C16H16CdO10S (C2) / r2SCAN+rVV10 / density of states effective mass for electrons 11 m0 / effective density of states for electrons at room temperature 9.3e+20 cm⁻³ / energy difference between the first and second conduction bands 0.12 eV / mh* 12 m0 / hole density-of-states effective mass 12 m0 / effective density of states in the valence band at room temperature 1e+21 cm⁻³
U3CaK4S12 (No. 229) / r2SCAN+rVV10 / density of states effective mass for electrons 6.8 m0 / effective density of states for electrons at room temperature 4.4e+20 cm⁻³ / energy difference between the first and second conduction bands 0.00 eV / mh* 0.60 m0 / hole density-of-states effective mass 3.2 m0 / effective density of states in the valence band at room temperature 1.5e+20 cm⁻³
aurivilliusite (Hg2OI) / r2SCAN+rVV10 / density of states effective mass for electrons 0.72 m0 / effective density of states for electrons at room temperature 1.5e+19 cm⁻³ / energy difference between the first and second conduction bands 0.83 eV / mh* 0.99 m0 / hole density-of-states effective mass 2.4 m0 / effective density of states in the valence band at room temperature 9.6e+19 cm⁻³
VMgTl2F6 (No. 225) / r2SCAN+U / density of states effective mass for electrons 0.65 m0 / effective density of states for electrons at room temperature 1.3e+19 cm⁻³ / splitting between the lowest CB and the next like-spin CB 1.30 eV / opposite-spin CB edge relative to the overall CB minimum 0.12 eV / mh* 39 m0 / hole density-of-states effective mass 32 m0
Gd2CrSbO7 (Imma) / r2SCAN+U / density of states effective mass for electrons 0.43 m0 / effective density of states for electrons at room temperature 7.1e+18 cm⁻³ / splitting between the lowest CB and the next like-spin CB 0.54 eV / opposite-spin CB edge relative to the overall CB minimum 0.11 eV / mh* 1.8 m0 / hole density-of-states effective mass 1.1 m0
C2H8CdCl2N4S2 (No. 31) / r2SCAN+rVV10 / density of states effective mass for electrons 1.2 m0 / effective density of states for electrons at room temperature 3.5e+19 cm⁻³ / energy difference between the first and second conduction bands 0.19 eV / mh* 2.7 m0 / hole density-of-states effective mass 2.8 m0 / effective density of states in the valence band at room temperature 1.2e+20 cm⁻³
Nd2(C3H2O6)3·6H2O (R32) / r2SCAN+rVV10 / density of states effective mass for electrons 24 m0 / effective density of states for electrons at room temperature 2.9e+21 cm⁻³ / energy difference between the first and second conduction bands 0.00 eV / mh* 3.8 m0 / hole density-of-states effective mass 5.4 m0 / effective density of states in the valence band at room temperature 3.1e+20 cm⁻³
HfGaAcO5 (No. 15) / r²SCAN / density of states effective mass for electrons 0.40 m0 / effective density of states for electrons at room temperature 6.3e+18 cm⁻³ / energy difference between the first and second conduction bands 0.97 eV / mh* 2.9 m0 / hole density-of-states effective mass 7.3 m0 / effective density of states in the valence band at room temperature 5e+20 cm⁻³
TiIn2O3 (No. 62) / r2SCAN+U / density of states effective mass for electrons 0.88 m0 / effective density of states for electrons at room temperature 2.1e+19 cm⁻³ / energy difference between the first and second conduction bands 0.26 eV / mh* 2.0 m0 / hole density-of-states effective mass 5.5 m0 / effective density of states in the valence band at room temperature 3.3e+20 cm⁻³
Sn2SrRb2Te4 (No. 12) / r2SCAN+rVV10 / density of states effective mass for electrons 0.47 m0 / effective density of states for electrons at room temperature 8e+18 cm⁻³ / energy difference between the first and second conduction bands 0.71 eV / mh* 0.58 m0 / hole density-of-states effective mass 2.3 m0 / effective density of states in the valence band at room temperature 8.7e+19 cm⁻³
Rb3GeS3 (C2/m) / r2SCAN+rVV10 / density of states effective mass for electrons 1.2 m0 / effective density of states for electrons at room temperature 3.3e+19 cm⁻³ / energy difference between the first and second conduction bands 0.71 eV / mh* 1.8 m0 / hole density-of-states effective mass 2.8 m0 / effective density of states in the valence band at room temperature 1.2e+20 cm⁻³
Mn3TeO6 (R-3) / r2SCAN+U / density of states effective mass for electrons 0.39 m0 / effective density of states for electrons at room temperature 6.1e+18 cm⁻³ / splitting between the lowest CB and the next like-spin CB 0.99 eV / mh* 6.0 m0 / hole density-of-states effective mass 5.1 m0 / effective density of states in the valence band at room temperature 2.8e+20 cm⁻³
GaFeCsF6 (No. 74) / r2SCAN+U / density of states effective mass for electrons 0.52 m0 / effective density of states for electrons at room temperature 9.4e+18 cm⁻³ / splitting between the lowest CB and the next like-spin CB 0.75 eV / hole density-of-states effective mass 40 m0 / effective density of states in the valence band at room temperature 6.2e+21 cm⁻³ / valence-band separation Ev1 − Ev2 within the VBM spin channel 1.96 eV
BiAgO2 (No. 12) / r²SCAN / density of states effective mass for electrons 0.54 m0 / effective density of states for electrons at room temperature 1e+19 cm⁻³ / energy difference between the first and second conduction bands 1.09 eV / mh* 2.5 m0 / hole density-of-states effective mass 4.4 m0 / effective density of states in the valence band at room temperature 2.4e+20 cm⁻³
SnTlS3 (No. 2) / r2SCAN+rVV10 / density of states effective mass for electrons 0.96 m0 / effective density of states for electrons at room temperature 2.4e+19 cm⁻³ / energy difference between the first and second conduction bands 0.80 eV / mh* 1.4 m0 / hole density-of-states effective mass 2.6 m0 / effective density of states in the valence band at room temperature 1.1e+20 cm⁻³
CaGeSe2 (No. 26) / r²SCAN / density of states effective mass for electrons 0.41 m0 / effective density of states for electrons at room temperature 6.5e+18 cm⁻³ / energy difference between the first and second conduction bands 0.37 eV / mh* 0.45 m0 / hole density-of-states effective mass 0.70 m0 / effective density of states in the valence band at room temperature 1.5e+19 cm⁻³
VBiTlCl6 (No. 163) / r2SCAN+U+rVV10 / density of states effective mass for electrons 2.1 m0 / effective density of states for electrons at room temperature 7.4e+19 cm⁻³ / splitting between the lowest CB and the next like-spin CB 0.00 eV / mh* 14 m0 / hole density-of-states effective mass 6.6 m0 / effective density of states in the valence band at room temperature 4.3e+20 cm⁻³
Li2ThGeSe4 (P2/m) / r²SCAN / density of states effective mass for electrons 1.1 m0 / effective density of states for electrons at room temperature 3e+19 cm⁻³ / energy difference between the first and second conduction bands 0.31 eV / mh* 0.39 m0 / hole density-of-states effective mass 0.51 m0 / effective density of states in the valence band at room temperature 9.2e+18 cm⁻³
ScCuSe2 (No. 62) / r²SCAN / density of states effective mass for electrons 1.8 m0 / effective density of states for electrons at room temperature 6.1e+19 cm⁻³ / energy difference between the first and second conduction bands 0.00 eV / mh* 0.60 m0 / hole density-of-states effective mass 0.65 m0 / effective density of states in the valence band at room temperature 1.3e+19 cm⁻³
Zr2AgNaF11 (No. 2) / r²SCAN / density of states effective mass for electrons 7.7 m0 / effective density of states for electrons at room temperature 5.4e+20 cm⁻³ / splitting between the lowest CB and the next like-spin CB 4.20 eV / opposite-spin CB edge relative to the overall CB minimum 4.28 eV / mh* 16 m0 / hole density-of-states effective mass 14 m0
K2BaPaTe4 (P2/m) / r2SCAN+rVV10 / density of states effective mass for electrons 14 m0 / effective density of states for electrons at room temperature 1.3e+21 cm⁻³ / splitting between the lowest CB and the next like-spin CB 0.00 eV / hole density-of-states effective mass 14 m0 / effective density of states in the valence band at room temperature 1.3e+21 cm⁻³ / valence-band separation Ev1 − Ev2 within the VBM spin channel 0.70 eV
KPtO2 (Cmcm) / r²SCAN / density of states effective mass for electrons 25 m0 / effective density of states for electrons at room temperature 3.2e+21 cm⁻³ / splitting between the lowest CB and the next like-spin CB 0.00 eV / mh* 1.5 m0 / hole density-of-states effective mass 12 m0 / effective density of states in the valence band at room temperature 9.8e+20 cm⁻³
SrCaFe2O5 (Pna21) / r2SCAN+U / density of states effective mass for electrons 12 m0 / effective density of states for electrons at room temperature 1e+21 cm⁻³ / splitting between the lowest CB and the next like-spin CB 0.00 eV / mh* 0.73 m0 / hole density-of-states effective mass 2.0 m0 / effective density of states in the valence band at room temperature 6.9e+19 cm⁻³
MoF6 (Pnma) / r2SCAN+rVV10 / density of states effective mass for electrons 14 m0 / effective density of states for electrons at room temperature 1.4e+21 cm⁻³ / energy difference between the first and second conduction bands 0.00 eV / mh* 13 m0 / hole density-of-states effective mass 13 m0 / effective density of states in the valence band at room temperature 1.2e+21 cm⁻³
UYF6 (No. 225) / r2SCAN+U / density of states effective mass for electrons 0.41 m0 / effective density of states for electrons at room temperature 6.5e+18 cm⁻³ / splitting between the lowest CB and the next like-spin CB 1.24 eV / opposite-spin CB edge relative to the overall CB minimum 0.12 eV / hole density-of-states effective mass 46 m0 / effective density of states in the valence band at room temperature 7.8e+21 cm⁻³
Sr2(OH)2IBr (Cm) / r²SCAN / density of states effective mass for electrons 0.36 m0 / effective density of states for electrons at room temperature 5.5e+18 cm⁻³ / energy difference between the first and second conduction bands 1.73 eV / mh* 1.5 m0 / hole density-of-states effective mass 5.0 m0 / effective density of states in the valence band at room temperature 2.8e+20 cm⁻³
C12H13CdCl2N5 (No. 2) / r2SCAN+rVV10 / density of states effective mass for electrons 6.7 m0 / effective density of states for electrons at room temperature 4.3e+20 cm⁻³ / energy difference between the first and second conduction bands 0.11 eV / mh* 15 m0 / hole density-of-states effective mass 7.7 m0 / effective density of states in the valence band at room temperature 5.4e+20 cm⁻³
TcLi5O6 (No. 12) / r²SCAN / density of states effective mass for electrons 2.8 m0 / effective density of states for electrons at room temperature 1.2e+20 cm⁻³ / energy difference between the first and second conduction bands 0.29 eV / mh* 2.7 m0 / hole density-of-states effective mass 7.1 m0 / effective density of states in the valence band at room temperature 4.8e+20 cm⁻³
Na2Ni(CN)4·3H2O (No. 2) / r2SCAN+rVV10 / density of states effective mass for electrons 2.5 m0 / effective density of states for electrons at room temperature 1e+20 cm⁻³ / energy difference between the first and second conduction bands 0.23 eV / mh* 4.0 m0 / hole density-of-states effective mass 6.4 m0 / effective density of states in the valence band at room temperature 4.1e+20 cm⁻³
Hf3Pd3Sb4 (I-43d) / r²SCAN / density of states effective mass for electrons 0.71 m0 / effective density of states for electrons at room temperature 1.5e+19 cm⁻³ / energy difference between the first and second conduction bands 0.00 eV / mh* 1.9 m0 / hole density-of-states effective mass 11 m0 / effective density of states in the valence band at room temperature 9.4e+20 cm⁻³
YbHAt (No. 129) / r2SCAN+rVV10 / density of states effective mass for electrons 0.75 m0 / effective density of states for electrons at room temperature 1.6e+19 cm⁻³ / energy difference between the first and second conduction bands 0.00 eV / energy separation between the two highest valence bands 0.00 eV
InLaBa2Te5 (No. 36) / r2SCAN+rVV10 / density of states effective mass for electrons 0.28 m0 / effective density of states for electrons at room temperature 3.6e+18 cm⁻³ / energy difference between the first and second conduction bands 0.47 eV / mh* 0.88 m0 / hole density-of-states effective mass 1.2 m0 / effective density of states in the valence band at room temperature 3.3e+19 cm⁻³